Q: What does PBE+D3 give for an isolated sheet of Sn2S3Se (space group Cm) (1-layer slab) (remark: doubtful)?
A: The directional harmonic mean hole mass ⟨1/mh*⟩⁻¹ is 0.452 m_e.

Task: estimate the r2SCAN+D3(BJ) result for an isolated sheet of β-InSe (2-layer-thick film).
Answer: directional harmonic mean hole mass ⟨1/mh*⟩⁻¹ 2.316 m_e

Task: estimate the PBE+D3 result for Cd2HF3 (space group Pn-3m).
Answer: directional harmonic mean hole mass ⟨1/mh*⟩⁻¹ 0.832 m_e

Task: estimate the r²SCAN result for Rb2Au2I5Cl (space group Cm).
Answer: directional harmonic mean hole mass ⟨1/mh*⟩⁻¹ 0.331 m_e and energy relative to the composition-weighted average of RbAuI3 and RbAuCl3 in their C2/m forms 3.781 meV atom⁻¹

Q: What does GGA-PBE give for MgCd2ZnTe4 (space group Cm)?
A: The directional harmonic mean hole mass ⟨1/mh*⟩⁻¹ is 0.217 m_e, the Voigt–Reuss–Hill shear modulus is 14.67 GPa, the modulus of elasticity (Hill average) is 38.82 GPa, the Voigt-Reuss-Hill Poisson ratio ν_VRH is 0.323 and the longitudinal sound speed in the polycrystalline material is 3.343 km s⁻¹.

Task: estimate the rev-vdW-DF2 result for an isolated sheet of Hf3ZrSeS7.
Answer: directional harmonic mean hole mass ⟨1/mh*⟩⁻¹ 0.244 m_e and mixing enthalpy ΔH_mix with respect to Hf3ZrS8 and Hf3ZrSe8 in the same 2D structure 1.219 meV atom⁻¹

Task: estimate the GGA-PBEsol result for Li6VPO8 (space group Pm) (remark: doubtful).
Answer: directional harmonic mean hole mass ⟨1/mh*⟩⁻¹ 3.039 m_e

Q: What does GGA-PBEsol give for MgGeO3 (space group C2/m) (remark: doubtful)?
A: The directional harmonic mean hole mass ⟨1/mh*⟩⁻¹ is 7.779 m_e.

Task: estimate the rev-vdW-DF2 result for an isolated sheet of SnGeS2 (space group Pmc2_1) (3-layer-thick film).
Answer: directional harmonic mean hole mass ⟨1/mh*⟩⁻¹ 0.417 m_e

Task: estimate the revTPSS result for RbAuI3 (space group C2/m).
Answer: directional harmonic mean hole mass ⟨1/mh*⟩⁻¹ 0.429 m_e

Q: What does WC give for Sc4AlGaN6 (space group Cmmm) (remark: doubtful: the gap is so narrow that the bands may be inverted)?
A: The directional harmonic mean hole mass ⟨1/mh*⟩⁻¹ is 0.335 m_e.

Q: What does GGA-PBE give for HfGeZrTiO8 (space group P2) (remark: doubtful)?
A: The directional harmonic mean hole mass ⟨1/mh*⟩⁻¹ is 2.301 m_e.

Task: estimate the r²SCAN result for Sc5InN6 (space group C2/m).
Answer: directional harmonic mean hole mass ⟨1/mh*⟩⁻¹ 0.413 m_e

Task: estimate the DFT-LDA result for an isolated sheet of HfPtSSe3 (space group Pm) (1-layer slab).
Answer: directional harmonic mean hole mass ⟨1/mh*⟩⁻¹ 0.433 m_e

Task: estimate the r²SCAN result for InGaAlAs3 (space group Pm).
Answer: directional harmonic mean hole mass ⟨1/mh*⟩⁻¹ 0.152 m_e

Task: estimate the GGA-PBEsol result for HfSnGeSiO8 (space group C2) (remark: doubtful).
Answer: directional harmonic mean hole mass ⟨1/mh*⟩⁻¹ 1.303 m_e

Task: estimate the r²SCAN result for Sn4Ge2HfSiO16 (space group Fmmm).
Answer: directional harmonic mean hole mass ⟨1/mh*⟩⁻¹ 1.885 m_e and energy relative to the composition-weighted average of Sn2GeSiO8 and Sn2GeHfO8 in their Pmmm forms -28.95 meV atom⁻¹

Task: estimate the DFT-LDA result for Ga2Al3As2SbP2 (space group Cm).
Answer: directional harmonic mean hole mass ⟨1/mh*⟩⁻¹ 0.329 m_e and energy relative to the composition-weighted average of Ga2Al3As2Sb3 and Ga2Al3As2P3 in their Cm forms 19.13 meV atom⁻¹

Q: What does GGA-PBEsol give for Ti4Ni3PtSi4 (space group P-43m) (remark: doubtful)?
A: The directional harmonic mean hole mass ⟨1/mh*⟩⁻¹ is 0.920 m_e.

Q: What does GGA-PBE give for SnGeSTe (space group Cm)?
A: The directional harmonic mean hole mass ⟨1/mh*⟩⁻¹ is 0.161 m_e, the Voigt–Reuss–Hill shear modulus is 19.62 GPa, the modulus of elasticity (Hill average) is 47.83 GPa, the Voigt-Reuss-Hill Poisson ratio ν_VRH is 0.219 and the longitudinal sound speed in the polycrystalline material is 3.179 km s⁻¹.

Task: estimate the GGA-PBE result for InGa2Al3P6 (space group P31m).
Answer: directional harmonic mean hole mass ⟨1/mh*⟩⁻¹ 0.304 m_e and energy relative to the composition-weighted average of InAlP2 and GaAlP2 in their P3m1 forms -4.766 meV atom⁻¹

Task: estimate the DFT-LDA result for Ag2Al2SeS3 (space group C2).
Answer: directional harmonic mean hole mass ⟨1/mh*⟩⁻¹ 0.519 m_e and energy relative to the composition-weighted average of AgAlSe2 and AgAlS2 in their I-42d forms 3.471 meV atom⁻¹

Task: estimate the GGA-PBE result for InGaS3 (space group Cm).
Answer: directional harmonic mean hole mass ⟨1/mh*⟩⁻¹ 1.242 m_e, Voigt–Reuss–Hill shear modulus 14.25 GPa and modulus of elasticity (Hill average) 35.66 GPa

Q: What does r2SCAN+rVV10 give for an isolated sheet of WSSe (space group Cm) (1-layer slab)?
A: The directional harmonic mean hole mass ⟨1/mh*⟩⁻¹ is 0.408 m_e.